Calculated properties

* the aqueous cleavage of the Ga-As bond of Ga(OH)2(H2O)-AsH2 (a cluster model of GaAs) by HF, 6 further explicit waters, etchant at 1 mol/L, an alternative to the lowest path found, a path on which the metal first binds the new group: ωB97M-V/SMD//B3LYP-D4 (remark: this method missed its lab check; the metal has fewer neighbors than in many solids, so may react far more easily than its film; the metal may hold too few waters; ωB97M-V's barriers on metals are below measured ones) Gibbs free energy barrier at 25 °C (largest rise from the reactants or any preceding minimum) 84.2 kJ mol⁻¹
* decomposition of surface-bound CH₂CCHCHCHCCH to surface-bound CHCCHCHCHCCH and hydrogen adatom on Rh(100): optB88-vdW//rev-vdW-DF2 (remark: the same calculation in rev-vdW-DF2 missed its lab check) activation energy from the adsorbed reactant 0.29 eV, saddle-point energy with respect to the gaseous reactant -5.93 eV
* gaseous AlH2(NMe3), name: dihydrido(trimethylamine)aluminium: binary-encounter-Bethe (BEB) theory on G0W0 levels//ωB97X-D3(BJ) (remark: not checked against measurements) total electron-impact ionization cross section Q_ion(8 eV) 0.587 Å², total electron-impact ionization cross section Q_ion(10 eV) 1.23 Å², total electron-impact ionization cross section Q_ion(12 eV) 2.20 Å², total electron-impact ionization cross section Q_ion(15 eV) 3.88 Å², total electron-impact ionization cross section Q_ion(20 eV) 7.34 Å², total electron-impact ionization cross section Q_ion(30 eV) 12.1 Å²
* Ta (P4₂/mnm, #136), interstitial Pd (Pdᵢ) diffusion: PBEsol on r2SCAN geometries (remark: not checked against measurements) solution energy at the highest saddle point, relative to bulk Pd 3.55 eV
* MgZn₇Se₈ (F4̄3m, #216), Au-on-Mg substitution, an ordered alloy, with the pure elements as reservoirs: rev-vdW-DF2 with HSE06 band edges (remark: not checked against measurements) formation energy ΔE_f with the Fermi level at the center of the bandgap 3.53 eV, preferred defect charge q with the electron chemical potential at mid-gap -1 e
* Si (Fd3̄m, #227), interstitial He at the perfect screw dislocation, Burgers vector 1/2⟨110⟩, line along ⟨110⟩, core structure: glide set, reconstructed with a double period, one defect per 15.4 Å of line: r2SCAN meta-GGA distance between helium and its closest atom in the bulk, charge 0 2.40 Å, Löwdin charge of He in the bulk, charge state 0 0.06 e, relaxation volume Ω_rel in the bulk for charge state 0 4.4 Å³
* reaction Mo(N(CH3)2)4* + H* → Mo(N(CH3)2)3* + HN(CH3)2* on Si-terminated tetragonal MoSi2(112): harmonic transition-state theory on rev-vdW-DF2 (remark: this method missed its lab check on barriers; the surface itself rearranges; the barrier may be far too high, as the path may not begin at the reactant's lowest pose; only an estimate, as no saddle converged; further bonds break past the saddle) base-10 logarithm of the per-site forward rate constant in s⁻¹ at 200 °C and unit coverages -3.2, base-10 logarithm of the per-site forward rate constant in s⁻¹ at 300 °C and unit coverages -0.1, base-10 logarithm of the per-site forward rate constant in s⁻¹ at 400 °C and unit coverages 2.0, log₁₀(k_−1/s⁻¹), reverse step, per site with θ = 1 for each reacting adsorbate, T = 300 °C -17.8
* H interstitial near the amorphous Al₂O₃/amorphous Si₃N₄ interface, 4.0 Å into the amorphous Si3N4 from interface 2, bonded to 1 N at charge +1, bonded to 1 N at charge -1: TASK (remark: one site in one model; shallow levels aren't counted; the H stays a proton, with its electrons on the stack's own atoms) most stable defect charge state with the Fermi energy at the amorphous Si₃N₄ valence-band edge 1 e, stable charge state with the Fermi level at the conduction band minimum of a-Si₃N₄ -1 e
* Sb impurity at the Σ7 (213̄0)[0001] symmetric tilt grain boundary in hexagonal close-packed Ru, one solute atom per 0.61 nm²: RPBE (remark: the same calculation in r2SCAN missed its lab check) E_seg,min (from a bulk Ru substitutional site, negative if bound) -1.35 eV
* interstitial Co in amorphous Al₃O₃N, charge +1, mean over cells: r2SCAN+rVV10 on r2SCAN geometries (remark: not checked against measurements; a learned potential made the glass; a lower path may be missing) effective migration barrier over 10 Å, measured from the lowest site 2.30 eV
* MoC (P6̄m2, #187), Ti in solid solution, rich limits set by the pure elements or spontaneous vacancies, ignoring other compounds: RPBE on r2SCAN geometries (remark: the same calculation in r2SCAN missed its lab check) equilibrium activation energy Q for diffusion via Mo vacancies in the Mo-rich limit, measured from its lowest-energy site 8.23 eV, activation energy for Mo-vacancy-mediated diffusion at equilibrium under C-rich conditions, referenced to the most stable site 7.86 eV
* Fe (Im-3m), cleavage through a sheet of Si on Fe sites in the (100) plane, 3.22 Si per nm² or 1 per 4 primitive cells of the plane, neutral cell, cut between atomic planes 1.39 Å apart, with Si on the relaxed surface after cleaving: DFT (PBEsol) Si Bader charge -0.10 e, minimum Si-Fe distance 2.367 Å, vertical position of Si with respect to the outermost host atom (positive outward) -0.06 Å, μ(Si) 0.08 μ_B
* polar orthorhombic (Pca21) HfO2 with Al on 3.12% of the cation sites and P on 3.12% of the cation sites, stress-free, one quasi-random Hf30AlPO64 cell, single domain, axis 1 the long one and 3 along the polarization as counted from fluorite: DFT (PBEsol) (remark: not checked against measurements; a more distorted form of the stress-free polar phase is lower) piezoelectric modulus d33 -1.5 pm/V, piezoelectric modulus d31 -5.2 pm/V, piezoelectric modulus d32 -2.2 pm/V, piezoelectric modulus d15 -4.1 pm/V, piezoelectric modulus d24 9.9 pm/V, film piezoelectric modulus d33,f under substrate clamping, along c -3.74 pm/V
* an N vacancy near the interface of Al2SiO5 on GaN(0001), 1.5 Å into the GaN from interface 1, the Ga face, (0001), of GaN against Al2SiO5, at a site bonded to 4 Ga: HSE06 hybrid DFT (remark: one site in one model; a metastable level; the defect moves or rebonds away from this site; includes a wider rearrangement of the stack; not converged with the cell's size; this method missed its lab check) +3/+2 CTL relative to the GaN VBM 2.68 eV, (+3/+2) charge transition level below the CBM of GaN 0.53 eV, ε(+3/+2) − E_VBM, a-Al₂SiO₅ 3.47 eV, trap level (+3/+2) below E_C of a-Al₂SiO₅ 2.25 eV, +2/+1 CTL relative to the GaN VBM 2.08 eV, (+2/+1) charge transition level below the CBM of GaN 1.13 eV
* amorphous GaZnO_x (Ga/Zn = 5/1), Zn atom (bonded to 4 O; 3.40 Å from the defect) at an O vacancy (charge +2; the missing O was bonded to 3 Ga; nearest metals Ga at 2.2 Å, Ga at 2.3 Å, Ga at 2.4 Å, Ga at 2.9 Å and Ga at 3.3 Å): LAK on r2SCAN geometries (remark: such values missed their lab check; a learned potential made the glass) QCC C_Q for Zn-67 -10.9 MHz
* tetragonal rutile SnO₂, Co-on-Sn substitution, net spin 1 μB at charge 0 and 2 μB at charge -1, in a metastable form at charge -1: r2SCAN meta-GGA (remark: a lower electronic state was found; such energies were too low in their lab check) E_abs for electron photoemission to the conduction band from q = -1 (vertical) 1.13 eV, vertical emission energy for radiative capture of a hole by the defect in charge state -1 0.65 eV